First-principles data

gas-phase dissociative electron attachment e⁻ + V(iPr)Cl3 → V(iPr)Cl2⁻ (rearranged) + Cl; r2SCAN-D4//ωB97X-D3(BJ) (remark: not checked against measurements); thermochemical reaction threshold ΔE(0 K): 1.98 eV
electron-impact fragmentation of CCl<sub>2</sub>Br gas into the cation CClBr⁺ and the atomic anion Cl⁻; ωB97M-V//ωB97X-D3(BJ) (remark: not checked against measurements); thermochemical reaction threshold ΔE(0 K): 8.30 eV
HfCl<sub>3</sub>⁺ + SiCl<sub>3</sub>⁻ channel in the electron-impact ion-pair dissociation of gas-phase Hf(SiCl<sub>3</sub>)Cl<sub>3</sub>; B2GP-PLYP-D3(BJ)//ωB97X-D3(BJ) (remark: not checked against measurements); thermochemical reaction threshold ΔE(0 K): 7.79 eV
gas-phase dissociative ionization e⁻ + Ti(NMe2)4 → Ti(NMe2)3⁺ + NMe2 + 2 e⁻; ωB97M-V//ωB97X-D3(BJ) (remark: not checked against measurements); thermochemical reaction threshold ΔE(0 K): 9.01 eV
e + Ta(OH)<sub>2</sub> → OH + Ta(OH)+ + 2e (dissociative ionization, gas phase); PBE0-D3(BJ)//ωB97X-D3(BJ) (remark: not checked against measurements; a ground state's spin is unsure); thermochemical reaction threshold ΔE(0 K): 12.44 eV
gas-phase ion-pair formation e⁻ + CF3NO → CF2NO⁺ (much stretched) + F⁻ + e⁻, parent molecule: trifluoronitrosomethane; r2SCAN-D4//ωB97X-D3(BJ) (remark: not checked against measurements; a ground state's spin is unsure; DFT may falsely share the charge between the ion's pieces); thermochemical reaction threshold ΔE(0 K): 10.49 eV
gas-phase dissociative electron attachment e⁻ + n-C4F9 → C2F5 + C2F4⁻, parent molecule: nonafluorobutyl radical; r2SCAN-D4//ωB97X-D3(BJ) (remark: not checked against measurements); thermochemical reaction threshold ΔE(0 K): 1.47 eV
gas-phase dissociative ionization e⁻ + SiMe2(OH) → SiMe2⁺ + OH + 2 e⁻; ωB97M-V//ωB97X-D3(BJ) (remark: not checked against measurements); thermochemical reaction threshold ΔE(0 K): 11.92 eV
the gas-phase dissociative ionization e⁻ + CF3C≡CF → CF3⁺ + C2F + 2 e⁻, parent molecule: tetrafluoropropyne; CCSD(T)//ωB97X-D3(BJ); thermochemical reaction threshold ΔE(0 K): 14.44 eV
dissociative electron ionisation of an isolated SF<sub>2</sub>Cl molecule into SFCl⁺, atomic fluorine and 2 outgoing electrons; r2SCAN-D4//ωB97X-D3(BJ) (remark: not checked against measurements); thermochemical reaction threshold ΔE(0 K): 11.96 eV
dissociative ionization of gaseous CF<sub>3</sub>CHFCF<sub>3</sub> into CF<sub>3</sub>CHFCF<sub>2</sub> + F⁺ + 2 e⁻ by electron impact, parent molecule: 1,1,1,2,3,3,3-heptafluoropropane; r2SCAN-D4//ωB97X-D3(BJ); thermochemical reaction threshold ΔE(0 K): 22.67 eV
gas-phase dissociative ionization e⁻ + GeMeF → GeF + CH3⁺ + 2 e⁻; B2GP-PLYP-D3(BJ)//ωB97X-D3(BJ) (remark: not checked against measurements); thermochemical reaction threshold ΔE(0 K): 12.51 eV
gas-phase dissociative electron attachment e⁻ + InEtCl2 → InEtCl⁻ + Cl; r2SCAN-D4//ωB97X-D3(BJ) (remark: not checked against measurements); thermochemical reaction threshold ΔE(0 K): 1.92 eV
NH<sub>2</sub>⁻ + TiCl fragmentation channel in DEA to gaseous TiCl(NH<sub>2</sub>); CCSD(T)//ωB97X-D3(BJ) (remark: not checked against measurements); thermochemical reaction threshold ΔE(0 K): 3.48 eV
gas-phase dissociative electron attachment e⁻ + SiH(OMe)2 → SiH(OMe)⁻ + OCH3; B2GP-PLYP-D3(BJ)//ωB97X-D3(BJ) (remark: not checked against measurements); thermochemical reaction threshold ΔE(0 K): 3.08 eV
the gas-phase dissociative electron attachment e⁻ + AuMe(PH3) → AuMe⁻ + PH3; CCSD(T)//ωB97X-D3(BJ) (remark: not checked against measurements); thermochemical reaction threshold ΔE(0 K): 0.81 eV
gas-phase dissociative electron attachment e⁻ + TeCl(OMe) → TeCl⁻ + OCH3; r2SCAN-D4//ωB97X-D3(BJ) (remark: not checked against measurements); thermochemical reaction threshold ΔE(0 K): -0.19 eV
the gas-phase ion-pair formation e⁻ + GeBr3I → GeBr2I⁺ + Br⁻ + e⁻; ωB97M-V//ωB97X-D3(BJ) (remark: not checked against measurements); thermochemical reaction threshold ΔE(0 K): 7.65 eV
reaction SiCl<sub>2</sub>I(g) + e⁻ → SiClI⁻(g) + Cl(g); PBE0-D3(BJ)//ωB97X-D3(BJ) (remark: not checked against measurements); thermochemical reaction threshold ΔE(0 K): 1.44 eV
the gas-phase dissociative electron attachment e⁻ + WF(OH) → WF⁻ + OH; PBE0-D3(BJ)//ωB97X-D3(BJ) (remark: not checked against measurements; a ground state's spin is unsure); thermochemical reaction threshold ΔE(0 K): 4.01 eV
dissociative electron ionisation of isolated B(NH<sub>2</sub>) (products: B, NH<sub>2</sub>⁺, 2 e⁻); ωB97M-V//ωB97X-D3(BJ) (remark: not checked against measurements); thermochemical reaction threshold ΔE(0 K): 16.81 eV
gas-phase dissociative ionization e⁻ + Ta(OMe)5 → Ta(OMe)4⁺ + OCH3 + 2 e⁻; r2SCAN-D4//ωB97X-D3(BJ) (remark: not checked against measurements); thermochemical reaction threshold ΔE(0 K): 8.79 eV
reaction CHI<sub>2</sub>(g) + e⁻ → CHI(g) + I⁻(g); r2SCAN-D4//ωB97X-D3(BJ) (remark: not checked against measurements; a ground state's spin is unsure); thermochemical reaction threshold ΔE(0 K): -0.26 eV
the gas-phase dissociative electron attachment e⁻ + Si2H5Cl → Si2H5⁻ + Cl, parent molecule: chlorodisilane; r2SCAN-D4//ωB97X-D3(BJ) (remark: not checked against measurements); thermochemical reaction threshold ΔE(0 K): 2.69 eV
the gas-phase dissociative ionization e⁻ + W(CO)(NO) → W(NO)⁺ + CO + 2 e⁻; ωB97M-V//ωB97X-D3(BJ) (remark: not checked against measurements; unsure, as CCSD(T) disagrees; a ground state's spin is unsure); thermochemical reaction threshold ΔE(0 K): 9.32 eV
the gas-phase dissociative ionization e⁻ + GeHI2 → GeI2⁺ + H + 2 e⁻; PBE0-D3(BJ)//ωB97X-D3(BJ) (remark: not checked against measurements); thermochemical reaction threshold ΔE(0 K): 10.34 eV
gas-phase DEA channel ZnH(CH=CH2) + e⁻ → C<sub>2</sub>H<sub>3</sub>⁻ + ZnH; CCSD(T)//ωB97X-D3(BJ) (remark: not checked against measurements); thermochemical reaction threshold ΔE(0 K): 2.93 eV
dissociative electron ionisation of isolated Os(OH) (products: Os, OH⁺, 2 e⁻); ωB97M-V//ωB97X-D3(BJ) (remark: not checked against measurements; includes a large, rough spin-orbit shift); thermochemical reaction threshold ΔE(0 K): 16.54 eV
e + AsCl<sub>2</sub>(SH) → SH + AsCl<sub>2</sub>+ + 2e (dissociative ionization, gas phase); ωB97M-V//ωB97X-D3(BJ) (remark: not checked against measurements); thermochemical reaction threshold ΔE(0 K): 11.07 eV
gas-phase dissociative electron attachment e⁻ + C2F5CH=CH2 → CH2CHCF2⁻ + CF3, parent molecule: 3,3,4,4,4-pentafluoro-1-butene; B2GP-PLYP-D3(BJ)//ωB97X-D3(BJ) (remark: not checked against measurements); thermochemical reaction threshold ΔE(0 K): 2.85 eV
the gas-phase dissociative electron attachment e⁻ + Ga(OEt) → Ga + OEt⁻; CCSD(T)//ωB97X-D3(BJ) (remark: not checked against measurements); thermochemical reaction threshold ΔE(0 K): 2.48 eV
the gas-phase dissociative electron attachment e⁻ + SiF2 → SiF + F⁻; PBE0-D3(BJ)//ωB97X-D3(BJ) (remark: not checked against measurements); thermochemical reaction threshold ΔE(0 K): 3.17 eV